adsorbed CF$_2$ on a hydroxylated wurtzite ZnO(10-10) slab with 3.0 terminal OH, 3.0 bridging OH and 3.0 H$_2$O per square nanometre, coverage 0.75 per nm², intact | r²SCAN+rVV10 (remark: at best metastable, as a reacted form is lower in r2SCAN+rVV10; a bond of the surface opens) | shortest bond from adsorbate C to surface Zn 1.99 Å | shortest bond from adsorbate C to surface O 1.36 Å | largest change in C-F bond length on adsorption 0.117 Å